DFT results

A (31-1) slab of monoclinic Ba2LaBiO6 (C2/m) was studied in r²SCAN+rVV10 (remark: perhaps lowered by a distortion), where its surface energy equals 1.05 J/m². The (210) surface of Mo3Ni2N (P4132) (no spin) was studied in DFT-r2SCAN, where its surface energy equals 2.95 J/m². Within DFT-r2SCAN, a (310) slab of monoclinic MgCd2Se2S (Cc) is found to have a surface energy of 0.43 J/m². A (001) slab of tetragonal MgBeSn2P4 (I-4) was studied in DFT-r2SCAN (remark: may be polar), where its surface energy equals 0.96 J/m². A (211) slab of A15 V3Ge (Pm-3n) was studied in DFT-r2SCAN, where its surface energy equals 2.23 J/m². Within DFT-r2SCAN, a (001) slab of tetragonal ThPdGa5 (P4/mmm) is found to have a surface energy of 1.03 J/m². A (111) slab of triclinic Mg4TiN4 (P-1) was studied in DFT-r2SCAN, where its surface energy equals 1.62 J/m². A (110) slab of cubic ScRh2Cd (Fm-3m) was studied in DFT-r2SCAN, where its surface energy equals 1.55 J/m². A (01-13) slab of trigonal Mg3ZrCu8 (P3m1) was studied in DFT-r2SCAN, where its surface energy equals 1.52 J/m². A (001) slab of tetragonal Mn7ZnN2 (P4/mmm) was studied in r²SCAN+rVV10, where its surface energy equals 1.61 J/m². The (10-10) surface of Ti4AlCO2 (P63/mmc) was studied in DFT-r2SCAN, where its surface energy equals 1.71 J/m². Within DFT-r2SCAN, a (311) slab of cubic GdPdCu4 (F-43m) is found to have a surface energy of 1.52 J/m².